Relaxed structures from a DFT study of W substituting for Ti at the coherent interface of C54 TiSi2(001) with O-terminated α-quartz SiO2(0001)

They can include metastable forms and reference structures, such as a clean host or a free molecule. Learned potentials proposed many of the starting structures, and made any amorphous part.

A periodic cell (O36Si53Ti18W), relaxed in r2SCAN with the first 18 atoms held:
108
Lattice="7.1153 4.1324 0 -7.1577 4.1324 0 -1.769 0.4366 24.2586" pbc="T T T"
Si -3.811 5.605 0.044
Si -1.422 1.471 0.061
Si 0.935 5.606 0.055
Si -5.928 4.084 0.247
Si -1.172 4.086 0.249
Si 3.59 4.079 0.243
Si -2.284 0.858 21.632
Si -4.676 4.954 21.62
Si 0.068 4.98 21.626
O -5.15 3.595 22.317
O -0.385 3.609 22.315
O -2.787 7.751 22.315
O -2.396 1.996 22.814
O -4.781 6.104 22.794
O -0.05 6.122 22.802
Ti -5.499 3.092 24.097
Ti -0.74 3.095 24.093
Ti -3.137 7.232 24.092
Ti -0.174 0.677 2.201
Si 2.196 2.069 2.244
Ti -2.573 4.81 2.201
Ti 2.185 4.808 2.19
Si -0.207 6.203 2.245
Si -2.564 2.074 2.253
Si -4.947 3.385 2.278
Si -0.19 3.382 2.28
Si 4.568 3.382 2.274
Si -0.137 2.069 4.396
Si -2.591 3.409 4.377
Si 2.155 3.415 4.363
Ti -4.949 4.809 4.388
Ti -0.185 4.81 4.39
Ti 4.569 4.8 4.388
Si -2.539 6.194 4.388
Si 2.226 6.186 4.377
Si -0.243 7.543 4.368
Si 0.976 1.349 6.523
Ti -1.373 2.728 6.543
Ti 3.384 2.74 6.516
Si -3.719 4.148 6.506
Si 1.041 4.134 6.513
Si 5.829 4.183 6.512
Si -1.435 5.435 6.508
Si 3.342 5.465 6.51
Ti 0.994 6.877 6.506
Ti -3.69 2.724 8.631
Si -6.145 4.122 8.648
Si -3.771 5.494 8.64
Si 0.98 5.5 8.631
W -1.391 6.864 8.587
Si -1.349 1.339 8.716
Ti 1.026 2.754 8.684
Si -1.348 4.126 8.674
Si 3.437 4.128 8.661
Si -4.977 3.322 10.644
Si -0.194 6.154 10.748
Si 2.177 1.948 10.797
Si 4.684 3.43 10.772
Si -0.178 3.648 10.797
Ti 2.193 4.742 10.794
Ti -2.635 4.763 10.764
Si -2.584 1.858 10.856
Ti -7.231 4.716 10.945
Si -1.531 3.039 12.525
Si 3.246 2.989 12.543
Ti -4.956 4.389 12.768
O 2.47 4.447 12.989
O -6.935 4.653 12.956
O -2.551 4.36 13.098
O -5.005 2.811 13.832
O -3.042 6.786 13.916
O -0.811 2.654 13.967
Si 2.466 5.474 14.307
Si -0.033 1.286 14.364
Si -2.403 5.388 14.412
O -0.901 5.542 14.911
O 3.941 5.456 14.946
O -5.657 5.581 14.926
O 1.496 4.831 15.439
O -0.825 0.513 15.532
O -3.294 4.773 15.605
Si 0.049 5.004 16.119
Si 4.824 4.922 16.176
Si -4.776 5.018 16.199
O -0.467 3.602 16.72
O -5.326 3.63 16.763
O 4.265 3.552 16.794
O -2.258 1.873 17.369
O 0.021 6.028 17.365
O -4.796 6.073 17.407
Si -1.356 3.067 17.97
Si 3.339 3.067 18.029
Si 0.921 7.199 18.008
O -7.153 4.194 18.634
O -2.324 4.2 18.583
O 2.413 4.238 18.617
O -5.202 2.562 19.173
O -0.389 2.56 19.157
O -2.87 6.65 19.205
Si -7.051 5.306 19.815
Si -2.296 5.269 19.805
Si 2.461 5.323 19.821
O -5.538 5.449 20.338
O -0.794 5.465 20.341
O -3.148 1.361 20.354
O -3.17 4.791 21.069
O -7.93 4.878 21.091
O 1.581 4.86 21.084

A periodic cell (O36Si53Ti18W), relaxed in r2SCAN with the first 18 atoms held:
108
Lattice="7.1153 4.1324 0 -7.1577 4.1324 0 -1.769 0.4366 24.2586" pbc="T T T"
Si -3.811 5.605 0.044
Si -1.422 1.471 0.061
Si 0.935 5.606 0.055
Si -5.928 4.084 0.247
Si -1.172 4.086 0.249
Si 3.59 4.079 0.243
Si -2.284 0.858 21.632
Si -4.676 4.954 21.62
Si 0.068 4.98 21.626
O -5.15 3.595 22.317
O -0.385 3.609 22.315
O -2.787 7.751 22.315
O -2.396 1.996 22.814
O -4.781 6.104 22.794
O -0.05 6.122 22.802
Ti -5.499 3.092 24.097
Ti -0.74 3.095 24.093
Ti -3.137 7.232 24.092
Ti -0.181 0.664 2.202
Si 2.186 2.052 2.241
Ti -2.583 4.795 2.197
Ti 2.176 4.794 2.194
Si -2.572 2.061 2.252
Si -4.958 3.371 2.277
Si -0.199 3.369 2.276
Si 4.559 3.368 2.278
Si -0.214 6.191 2.253
Si -0.156 2.053 4.393
Si -2.613 3.398 4.372
Si 2.149 3.39 4.361
Ti -4.959 4.794 4.39
Ti -0.209 4.785 4.395
Ti 4.555 4.788 4.389
Si -2.55 6.17 4.389
Si 2.208 6.178 4.382
Si -0.259 7.527 4.372
Si 0.932 1.277 6.506
Ti -1.398 2.704 6.535
Ti 3.362 2.723 6.521
Si -3.745 4.13 6.516
Si 1.044 4.137 6.496
Si 5.781 4.114 6.523
Si -1.428 5.449 6.527
Si 3.314 5.455 6.501
Ti 0.973 6.85 6.515
Ti -3.71 2.701 8.646
W 0.958 2.701 8.601
Si 0.968 5.445 8.614
Si -3.827 5.476 8.65
Si -1.373 1.312 8.699
Si -6.152 4.087 8.652
Si -1.377 4.1 8.679
Si 3.358 4.112 8.661
Ti -1.424 6.84 8.675
Si -4.985 3.354 10.665
Si -0.069 6.039 10.703
Si 2.105 2.045 10.767
Si 4.477 3.414 10.767
Si -0.144 3.516 10.782
Ti -2.649 4.79 10.783
Ti -0.103 0.602 10.929
Si -2.584 1.851 10.87
Ti 2.165 4.744 10.866
Si -1.563 3.055 12.534
Si 3.195 2.9 12.697
Ti -4.965 4.526 12.757
O -6.973 4.645 12.941
O 2.471 4.441 13.011
O -2.487 4.438 13.086
O -4.958 2.859 13.76
O -0.806 2.666 13.948
O -2.855 6.926 13.956
Si 2.483 5.533 14.288
Si -0.058 1.281 14.354
Si -2.358 5.461 14.419
O -0.86 5.536 14.938
O 3.953 5.522 14.943
O -5.69 5.576 14.931
O 1.536 4.888 15.445
O -0.841 0.518 15.53
O -3.299 4.833 15.569
Si 0.092 5.014 16.139
Si 4.814 4.949 16.171
Si -4.776 5.035 16.188
O -0.417 3.606 16.735
O -5.295 3.639 16.764
O 4.243 3.588 16.795
O -2.243 1.895 17.368
O 0.049 6.036 17.386
O -4.801 6.089 17.399
Si -1.336 3.082 17.971
Si 3.329 3.083 18.029
Si 0.945 7.218 18.011
O -7.137 4.214 18.627
O -2.307 4.222 18.567
O 2.4 4.248 18.625
O -5.186 2.583 19.186
O -0.393 2.573 19.176
O -2.875 6.662 19.201
Si -7.051 5.314 19.818
Si -2.296 5.281 19.799
Si 2.461 5.334 19.826
O -5.54 5.458 20.345
O -0.796 5.475 20.346
O -3.147 1.362 20.356
O -3.172 4.793 21.059
O -7.931 4.872 21.09
O 1.583 4.869 21.09

A periodic cell (O36Si53Ti18W), relaxed in r2SCAN with the first 18 atoms held:
108
Lattice="7.1153 4.1324 0 -7.1577 4.1324 0 -1.769 0.4366 24.2586" pbc="T T T"
Si -3.811 5.605 0.044
Si -1.422 1.471 0.061
Si 0.935 5.606 0.055
Si -5.928 4.084 0.247
Si -1.172 4.086 0.249
Si 3.59 4.079 0.243
Si -2.284 0.858 21.632
Si -4.676 4.954 21.62
Si 0.068 4.98 21.626
O -5.15 3.595 22.317
O -0.385 3.609 22.315
O -2.787 7.751 22.315
O -2.396 1.996 22.814
O -4.781 6.104 22.794
O -0.05 6.122 22.802
Ti -5.499 3.092 24.097
Ti -0.74 3.095 24.093
Ti -3.137 7.232 24.092
Ti -0.175 0.675 2.196
Si -2.565 2.069 2.249
Si 2.196 2.064 2.247
Ti -2.575 4.806 2.203
Ti 2.185 4.807 2.195
Si -0.206 6.204 2.249
Si -4.948 3.383 2.275
Si -0.19 3.381 2.279
Si 4.565 3.378 2.279
Si -0.136 2.056 4.386
Si -2.589 3.405 4.377
Si 2.167 3.405 4.364
Ti -4.945 4.798 4.393
Ti -0.188 4.805 4.389
Ti 4.574 4.804 4.393
Si -2.534 6.189 4.396
Si 2.223 6.191 4.379
Si -0.247 7.548 4.365
Si 0.985 1.33 6.511
Ti -1.366 2.729 6.535
Ti 3.38 2.734 6.526
Si 1.044 4.122 6.496
Si 5.797 4.14 6.527
Si -3.694 4.17 6.518
Si 3.318 5.436 6.505
Si -1.414 5.47 6.518
Ti 0.991 6.866 6.503
W -3.702 2.727 8.608
Ti 0.98 2.729 8.644
Si -6.119 4.118 8.641
Si 1.009 5.476 8.603
Si -1.381 1.339 8.708
Si -1.383 4.114 8.675
Si 3.405 4.135 8.663
Si -3.789 5.504 8.653
Ti -1.386 6.866 8.669
Si -4.965 3.301 10.668
Si -0.05 6.077 10.691
Si 2.142 1.984 10.772
Si -0.186 3.547 10.775
Si 4.551 3.49 10.777
Ti -2.626 4.815 10.775
Ti -0.087 0.625 10.896
Si -2.659 1.883 10.874
Ti 2.17 4.748 10.85
Si -1.552 3.063 12.517
Si 3.205 2.946 12.621
Ti -4.967 4.462 12.751
O -6.963 4.652 12.926
O 2.428 4.432 13.013
O -2.513 4.418 13.084
O -4.997 2.842 13.803
O -0.837 2.649 13.95
O -2.96 6.86 13.947
Si -0.059 1.276 14.341
Si 2.455 5.508 14.3
Si -2.389 5.427 14.421
O -0.891 5.542 14.935
O 3.933 5.484 14.935
O -5.688 5.575 14.917
O -0.846 0.505 15.512
O 1.507 4.868 15.456
O -3.312 4.791 15.579
Si 0.06 5.01 16.138
Si 4.809 4.929 16.161
Si -4.793 5.022 16.184
O -0.45 3.6 16.727
O -5.329 3.632 16.759
O 4.246 3.565 16.788
O -2.253 1.876 17.359
O 0.022 6.027 17.389
O -4.807 6.078 17.394
Si -1.352 3.065 17.968
Si 3.328 3.068 18.023
Si 0.926 7.204 18.012
O -7.149 4.198 18.638
O -2.322 4.2 18.577
O 2.404 4.235 18.622
O -5.191 2.568 19.174
O -0.395 2.561 19.164
O -2.876 6.647 19.194
Si -7.052 5.308 19.819
Si -2.298 5.269 19.799
Si 2.461 5.324 19.821
O -5.539 5.454 20.342
O -0.797 5.466 20.343
O -3.147 1.357 20.353
O -3.171 4.792 21.065
O -7.929 4.877 21.095
O 1.582 4.866 21.086

A periodic cell (O36Si53Ti18W), relaxed in r2SCAN with the first 18 atoms held:
108
Lattice="7.1153 4.1324 0 -7.1577 4.1324 0 -1.769 0.4366 24.2586" pbc="T T T"
Si -3.811 5.605 0.044
Si -1.422 1.471 0.061
Si 0.935 5.606 0.055
Si -5.928 4.084 0.247
Si -1.172 4.086 0.249
Si 3.59 4.079 0.243
Si -2.284 0.858 21.632
Si -4.676 4.954 21.62
Si 0.068 4.98 21.626
O -5.15 3.595 22.317
O -0.385 3.609 22.315
O -2.787 7.751 22.315
O -2.396 1.996 22.814
O -4.781 6.104 22.794
O -0.05 6.122 22.802
Ti -5.499 3.092 24.097
Ti -0.74 3.095 24.093
Ti -3.137 7.232 24.092
Ti -0.176 0.669 2.198
Si 2.193 2.061 2.244
Ti -2.576 4.801 2.199
Ti 2.182 4.8 2.191
Si -0.21 6.198 2.248
Si -2.568 2.067 2.252
Si -4.95 3.377 2.276
Si -0.192 3.373 2.28
Si 4.564 3.372 2.276
Si -0.139 2.046 4.392
Si -2.59 3.404 4.377
Si 2.169 3.406 4.36
Ti -4.943 4.796 4.391
Ti -0.189 4.796 4.391
Ti 4.573 4.796 4.389
Si -2.529 6.173 4.391
Si 2.222 6.172 4.378
Si -0.246 7.541 4.367
Si 0.982 1.321 6.521
Ti -1.369 2.715 6.532
Ti 3.386 2.715 6.503
Si -3.719 4.125 6.52
Si 1.041 4.103 6.494
Si 5.807 4.13 6.523
Si -1.417 5.448 6.528
Si 3.341 5.469 6.506
Ti 0.99 6.862 6.491
Ti -3.704 2.701 8.644
Ti 1.011 2.726 8.647
Si 3.485 4.113 8.606
Si 0.929 5.467 8.579
Ti -1.383 6.855 8.646
Si -1.372 1.321 8.72
Si -6.094 4.098 8.663
Si -1.338 4.105 8.704
Si -3.785 5.47 8.651
W 2.196 4.742 10.577
Si -4.992 3.238 10.73
Si -0.084 6.08 10.72
Si 2.157 2.007 10.802
Si 4.601 3.466 10.791
Si -0.093 3.559 10.845
Ti -2.641 4.766 10.797
Si -2.657 1.858 10.904
Ti -0.075 0.63 10.953
Si -1.55 3.063 12.539
Si 3.225 3.031 12.618
Ti -4.968 4.502 12.773
O 2.46 4.484 13.006
O -6.963 4.684 12.959
O -2.554 4.416 13.102
O -5.003 2.876 13.807
O -0.835 2.68 13.981
O -3.026 6.842 13.982
Si 2.454 5.54 14.295
Si -0.058 1.307 14.374
Si -2.413 5.423 14.439
O -5.684 5.592 14.943
O -0.911 5.555 14.937
O 3.924 5.515 14.955
O 1.493 4.891 15.438
O -0.853 0.525 15.531
O -3.312 4.781 15.612
Si 0.052 5.021 16.133
Si 4.798 4.948 16.176
Si -4.793 5.025 16.207
O -0.45 3.608 16.727
O -5.34 3.636 16.77
O 4.238 3.579 16.795
O -2.258 1.888 17.377
O 0.014 6.031 17.391
O -4.805 6.078 17.417
Si -1.35 3.078 17.973
Si 3.328 3.077 18.033
Si 0.915 7.206 18.021
O -7.159 4.204 18.644
O -2.319 4.215 18.579
O 2.399 4.243 18.627
O -5.202 2.573 19.184
O -0.392 2.571 19.168
O -2.873 6.661 19.204
Si -7.053 5.315 19.821
Si -2.297 5.28 19.804
Si 2.458 5.331 19.826
O -5.54 5.455 20.343
O -0.795 5.473 20.345
O -3.148 1.362 20.356
O -3.17 4.796 21.066
O -7.928 4.883 21.098
O 1.583 4.865 21.092

A periodic cell (O36Si53Ti18W), relaxed in r2SCAN with the first 18 atoms held:
108
Lattice="7.1153 4.1324 0 -7.1577 4.1324 0 -1.769 0.4366 24.2586" pbc="T T T"
Si -3.811 5.605 0.044
Si -1.422 1.471 0.061
Si 0.935 5.606 0.055
Si -5.928 4.084 0.247
Si -1.172 4.086 0.249
Si 3.59 4.079 0.243
Si -2.284 0.858 21.632
Si -4.676 4.954 21.62
Si 0.068 4.98 21.626
O -5.15 3.595 22.317
O -0.385 3.609 22.315
O -2.787 7.751 22.315
O -2.396 1.996 22.814
O -4.781 6.104 22.794
O -0.05 6.122 22.802
Ti -5.499 3.092 24.097
Ti -0.74 3.095 24.093
Ti -3.137 7.232 24.092
Ti -0.183 0.665 2.197
Si -2.575 2.063 2.248
Si 2.186 2.058 2.244
Ti -2.583 4.796 2.194
Ti 2.177 4.796 2.191
Si -0.216 6.193 2.248
Si -4.956 3.372 2.278
Si -0.197 3.37 2.277
Si 4.561 3.369 2.273
Si -0.156 2.047 4.389
Si -2.604 3.402 4.366
Si 2.142 3.4 4.361
Ti -4.968 4.794 4.391
Ti -0.203 4.793 4.39
Ti 4.553 4.792 4.383
Si -2.558 6.169 4.381
Si 2.205 6.171 4.38
Si -0.26 7.537 4.367
Si 0.95 1.324 6.521
Ti -1.401 2.699 6.526
Ti 3.366 2.728 6.504
Si -3.75 4.111 6.496
Si 1.024 4.106 6.517
Si 5.779 4.128 6.512
Si 3.312 5.438 6.505
Si -1.429 5.458 6.499
Ti 0.966 6.846 6.502
Ti -3.718 2.702 8.617
Si -6.149 4.101 8.648
Si -1.342 4.102 8.623
Si -3.871 5.465 8.586
Si 0.941 5.463 8.64
Ti -1.429 6.844 8.617
Si -1.399 1.304 8.718
Ti 0.969 2.716 8.673
Si 3.401 4.114 8.681
Si -4.959 3.321 10.647
W -2.638 4.793 10.61
Si 2.202 1.975 10.745
Si 4.567 3.332 10.796
Si -0.221 3.608 10.798
Si -0.238 6.087 10.755
Si -2.637 1.934 10.891
Ti -7.253 4.693 10.943
Ti 2.157 4.747 10.88
Si -1.564 3.08 12.565
Si 3.176 2.939 12.684
Ti -4.882 4.461 12.739
O -6.882 4.694 12.938
O 2.416 4.438 13.036
O -2.517 4.429 13.128
O -4.963 2.857 13.807
O -0.815 2.662 13.982
O -2.908 6.904 13.952
Si 2.472 5.524 14.318
Si -0.021 1.297 14.362
Si -2.365 5.465 14.445
O 3.955 5.489 14.938
O -0.862 5.561 14.947
O -5.673 5.62 14.973
O -0.825 0.498 15.506
O 1.532 4.894 15.483
O -3.29 4.842 15.607
Si 4.835 4.935 16.162
Si -4.771 5.049 16.218
Si 0.081 5.03 16.156
O -0.428 3.621 16.744
O -5.299 3.648 16.777
O 4.264 3.578 16.799
O -2.229 1.889 17.354
O -4.789 6.091 17.438
O 0.035 6.051 17.402
Si -1.343 3.084 17.974
Si 3.347 3.093 18.04
Si 0.94 7.228 18.023
O -7.141 4.227 18.631
O -2.321 4.22 18.572
O 2.417 4.265 18.621
O -5.193 2.592 19.198
O -0.4 2.582 19.183
O -2.86 6.674 19.215
Si -7.052 5.324 19.824
Si -2.296 5.282 19.802
Si 2.462 5.343 19.83
O -5.54 5.465 20.348
O -0.794 5.469 20.344
O -3.145 1.371 20.358
O -3.172 4.794 21.061
O -7.929 4.876 21.094
O 1.583 4.867 21.089

A periodic cell (O36Si53Ti18W), relaxed in r2SCAN with the first 18 atoms held:
108
Lattice="7.1153 4.1324 0 -7.1577 4.1324 0 -1.769 0.4366 24.2586" pbc="T T T"
Si -3.811 5.605 0.044
Si -1.422 1.471 0.061
Si 0.935 5.606 0.055
Si -5.928 4.084 0.247
Si -1.172 4.086 0.249
Si 3.59 4.079 0.243
Si -2.284 0.858 21.632
Si -4.676 4.954 21.62
Si 0.068 4.98 21.626
O -5.15 3.595 22.317
O -0.385 3.609 22.315
O -2.787 7.751 22.315
O -2.396 1.996 22.814
O -4.781 6.104 22.794
O -0.05 6.122 22.802
Ti -5.499 3.092 24.097
Ti -0.74 3.095 24.093
Ti -3.137 7.232 24.092
Ti -0.162 0.689 2.196
Si -2.555 2.083 2.247
Si 2.207 2.08 2.243
Ti -2.562 4.819 2.199
Ti 2.197 4.818 2.193
Si -0.196 6.216 2.245
Si -4.934 3.394 2.275
Si -0.176 3.393 2.276
Si 4.58 3.39 2.276
Si -0.112 2.069 4.385
Si -2.566 3.424 4.373
Si 2.193 3.425 4.366
Ti -4.915 4.818 4.388
Ti -0.159 4.816 4.387
Ti 4.599 4.815 4.386
Si -2.51 6.198 4.391
Si 2.255 6.196 4.377
Si -0.211 7.563 4.36
Si 1.02 1.371 6.506
Ti -1.336 2.751 6.523
Ti 3.422 2.756 6.521
Si -3.675 4.165 6.514
Si 1.084 4.154 6.507
Si 5.836 4.151 6.504
Si -1.374 5.479 6.516
Si 3.366 5.481 6.515
Ti 1.025 6.883 6.489
Ti -3.641 2.745 8.628
Si -6.015 4.138 8.605
Si 1.015 5.514 8.621
Ti -1.339 6.884 8.629
Si -1.345 1.351 8.653
Ti 1.069 2.756 8.656
Si -1.293 4.137 8.684
Si 3.484 4.15 8.68
Si -3.74 5.5 8.662
Si -4.926 3.295 10.632
W -0.074 0.651 10.708
Si -0.078 6.2 10.745
Si -0.14 3.427 10.785
Si 4.774 3.477 10.83
Ti -2.546 4.826 10.794
Ti 2.19 4.776 10.837
Si -2.555 1.843 10.857
Si 2.133 1.985 10.857
Si -1.588 3.045 12.532
Si 3.279 3.048 12.526
Ti -5.139 4.314 12.752
O 2.443 4.462 13.012
O -7.06 4.593 12.952
O -2.572 4.378 13.094
O -0.821 2.663 13.945
O -5.069 2.805 13.866
O -3.149 6.759 13.95
Si -0.096 1.268 14.346
Si 2.419 5.466 14.335
Si -2.46 5.378 14.425
O -5.704 5.534 14.885
O -0.963 5.554 14.938
O 3.89 5.477 14.982
O -0.875 0.524 15.538
O 1.44 4.817 15.451
O -3.344 4.732 15.605
Si -0.007 4.994 16.131
Si 4.781 4.917 16.197
Si -4.831 4.992 16.18
O -0.523 3.583 16.712
O 4.225 3.534 16.785
O -5.385 3.611 16.753
O -2.289 1.843 17.408
O -0.017 6.001 17.391
O -4.843 6.061 17.379
Si -1.38 3.044 17.983
Si 3.303 3.038 18.02
Si 0.892 7.176 18.017
O -2.342 4.175 18.603
O 2.392 4.213 18.623
O -7.172 4.173 18.654
O -5.204 2.544 19.16
O -0.386 2.548 19.151
O -2.894 6.622 19.186
Si -7.052 5.297 19.819
Si -2.302 5.26 19.809
Si 2.458 5.308 19.817
O -3.149 1.347 20.348
O -5.535 5.44 20.331
O -0.798 5.465 20.34
O -3.166 4.794 21.082
O -7.926 4.884 21.101
O 1.581 4.859 21.086

A periodic cell (O36Si53Ti18W), relaxed in r2SCAN with the first 18 atoms held:
108
Lattice="7.1153 4.1324 0 -7.1577 4.1324 0 -1.769 0.4366 24.2586" pbc="T T T"
Si -3.811 5.605 0.044
Si -1.422 1.471 0.061
Si 0.935 5.606 0.055
Si -5.928 4.084 0.247
Si -1.172 4.086 0.249
Si 3.59 4.079 0.243
Si -2.284 0.858 21.632
Si -4.676 4.954 21.62
Si 0.068 4.98 21.626
O -5.15 3.595 22.317
O -0.385 3.609 22.315
O -2.787 7.751 22.315
O -2.396 1.996 22.814
O -4.781 6.104 22.794
O -0.05 6.122 22.802
Ti -5.499 3.092 24.097
Ti -0.74 3.095 24.093
Ti -3.137 7.232 24.092
Ti -0.181 0.665 2.201
Si 2.186 2.056 2.247
Ti -2.581 4.797 2.201
Ti 2.177 4.796 2.195
Si -2.572 2.061 2.255
Si -4.955 3.372 2.278
Si -0.198 3.37 2.281
Si 4.559 3.369 2.28
Si -0.215 6.193 2.252
Si -0.154 2.047 4.398
Si -2.608 3.399 4.381
Si 2.15 3.397 4.365
Ti -4.963 4.792 4.393
Ti -0.206 4.794 4.397
Ti 4.557 4.791 4.396
Si -2.552 6.172 4.397
Si 2.209 6.172 4.385
Si -0.259 7.536 4.374
Si 0.959 1.31 6.519
Ti -1.394 2.713 6.546
Ti 3.361 2.723 6.524
Si -3.739 4.133 6.52
Si 1.023 4.102 6.501
Si 5.777 4.117 6.533
Si -1.431 5.458 6.531
Si 3.32 5.462 6.512
Ti 0.975 6.852 6.511
Ti -3.712 2.712 8.644
Ti 0.946 2.716 8.644
Si 0.965 5.443 8.617
Si -1.394 1.309 8.712
Si -6.132 4.087 8.658
Si -1.385 4.122 8.692
Si 3.386 4.121 8.656
Si -3.824 5.482 8.65
Ti -1.41 6.846 8.672
Si 2.065 2.043 10.732
Si -4.982 3.265 10.687
Si -0.061 6.078 10.716
Si 4.516 3.466 10.758
Si -0.185 3.568 10.795
Ti -2.704 4.789 10.826
Si -2.608 1.836 10.886
Ti -7.258 4.71 10.919
Ti 2.171 4.738 10.859
Si -1.537 3.015 12.539
Si 3.211 2.85 12.673
W -4.853 4.615 12.66
O -6.923 4.632 12.935
O 2.46 4.389 13.013
O -2.531 4.38 13.096
O -4.941 2.865 13.717
O -2.837 6.911 13.937
O -0.78 2.646 13.962
Si 2.498 5.529 14.249
Si -0.02 1.267 14.354
Si -2.357 5.445 14.412
O -0.846 5.501 14.892
O 3.971 5.516 14.903
O -5.65 5.56 14.928
O 1.554 4.926 15.432
O -0.823 0.499 15.513
O -3.267 4.83 15.592
Si 0.104 5.022 16.116
Si 4.826 4.952 16.142
Si -4.748 5.029 16.202
O -0.386 3.616 16.732
O -5.275 3.636 16.77
O 4.244 3.602 16.78
O -2.225 1.911 17.327
O -4.787 6.093 17.4
O 0.036 6.058 17.351
Si -1.321 3.089 17.954
Si 3.343 3.092 18.022
Si 0.942 7.218 18.004
O -7.134 4.219 18.616
O -2.297 4.225 18.554
O 2.408 4.25 18.621
O -5.2 2.575 19.183
O -0.392 2.572 19.166
O -2.858 6.667 19.187
Si -7.051 5.314 19.813
Si -2.292 5.281 19.79
Si 2.459 5.333 19.826
O -5.542 5.458 20.345
O -0.794 5.472 20.343
O -3.149 1.365 20.356
O -3.176 4.795 21.045
O -7.933 4.872 21.081
O 1.582 4.864 21.088

A slab (O36Si53Ti18W), relaxed in r2SCAN with the first 18 atoms held:
108
Lattice="7.1153 4.1324 0 -7.1577 4.1324 0 0 0 37.04" pbc="T T F"
Si -4.676 4.954 15.169
Si 0.068 4.98 15.175
Si 4.831 4.99 15.181
O -5.15 3.595 15.866
O -0.385 3.609 15.864
O 4.371 3.619 15.863
O 2.377 1.972 16.343
O -2.396 1.996 16.363
O -0.05 6.122 16.351
Ti -0.74 3.095 17.642
Ti 4.021 3.1 17.641
Ti 1.616 7.224 17.646
Si -3.191 1.908 17.869
Si 1.578 1.91 17.852
Si -0.834 6.043 17.862
Si -0.539 0.388 18.054
Si -2.941 4.523 18.057
Si 1.821 4.516 18.051
O -0.46 1.627 6.485
O -2.863 5.766 6.49
O 1.908 5.769 6.486
O -0.682 2.888 7.468
O 4.078 2.895 7.474
O 1.688 7.029 7.472
Si -0.055 1.504 8.045
Si -2.457 5.64 8.049
Si 2.308 5.641 8.046
O 1.453 1.465 8.556
O -0.948 5.595 8.556
O 3.814 5.594 8.562
O -0.905 0.633 9.106
O -3.309 4.772 9.111
O 1.452 4.772 9.104
Si -4.786 4.984 9.724
Si -0.024 4.981 9.72
Si 4.736 4.977 9.725
O -5.324 3.573 10.291
O -0.555 3.565 10.283
O 4.199 3.566 10.294
O -2.349 1.848 10.996
O 2.395 1.857 10.994
O 0.001 5.982 10.993
Si -1.418 3.038 11.55
Si 3.329 3.041 11.557
Si 0.926 7.173 11.554
O 0.027 0.052 12.187
O -2.357 4.188 12.173
O 2.398 4.194 12.187
O -0.422 2.545 12.724
O 4.318 2.538 12.733
O 1.923 6.679 12.728
Si 0.103 1.162 13.361
Si -2.299 5.289 13.355
Si 2.457 5.301 13.364
O 1.61 1.321 13.903
O -0.797 5.472 13.904
O 3.959 5.484 13.914
O -3.164 4.827 14.639
O 1.583 4.858 14.648
O -0.771 0.735 14.65
Ti -4.343 5.244 20.007
Ti 0.414 5.243 20.005
Ti 5.174 5.245 20.006
Si -4.337 2.505 20.06
Si 0.427 2.506 20.055
Si -1.962 3.817 20.085
Si 2.795 3.819 20.089
Si -1.977 6.644 20.058
Si 0.395 7.95 20.086
Ti 0.443 1.107 22.203
Si -1.913 2.486 22.196
Si 2.845 2.49 22.202
Si -4.373 3.847 22.181
Si 0.392 3.849 22.175
Si 5.146 3.856 22.176
Ti -1.966 5.242 22.2
Ti 2.791 5.241 22.208
Si 0.451 6.62 22.2
Si -0.795 1.763 24.314
Ti -3.142 3.185 24.325
Ti 1.611 3.172 24.326
Si -5.485 4.557 24.341
Si -0.729 4.586 24.314
Si 4.021 4.564 24.324
Si -3.194 5.904 24.331
Ti -0.79 7.297 24.314
Si 1.561 5.918 24.355
Si -0.639 0.4 26.427
Ti -0.806 3.188 26.417
Si 3.891 5.933 26.441
Si 1.611 1.778 26.474
Ti 3.993 3.158 26.458
Si -3.143 4.566 26.512
Si 1.647 4.555 26.483
Si -0.817 5.912 26.47
Ti 1.608 7.309 26.536
W -1.903 1.139 28.433
Si 0.354 2.503 28.443
Si -1.937 4.019 28.612
Si 2.907 3.96 28.644
Ti 0.451 5.215 28.639
Si -1.852 6.705 28.629
Ti -4.364 5.32 28.679
Si 2.833 6.472 28.708
Si 0.356 7.93 28.736
Si -2.699 2.727 30.415
Si 1.547 3.101 30.359
Ti -0.347 1.336 30.494
